NiPtCoMn (space group Pmmm, #47), -1.5% (001) biaxial strain by LDA => density of states within about 0.2 eV of the Fermi level 1.430 states/eV per atom, mean Fermi velocity 2.328 10⁵ m/s, spin polarisation near the Fermi level 12.85 %, largest spin moment on one atom 3.036 μB